DFT results

zinc-blende GaAs in F-43m, Zn on Ga's site next to a vacancy of As, charge +1, spin 1/2, about Cs symmetry, nucleus: As with 4 Ga at 2.45 to 2.47 Å, 2.45 Å from the atom with the most spin / HSE (remark: this charge is never the stable one; the isotropic part lacks core polarization; in a test radical the isotropic part was over 25% off the all-electron value) / ⁷⁵As hyperfine principal component A1 (ordered by increasing magnitude) 24.1 MHz / ⁷⁵As principal hyperfine coupling constant of intermediate magnitude 27.8 MHz / ⁷⁵As A-tensor principal value A3 (ordered by increasing magnitude) 70.4 MHz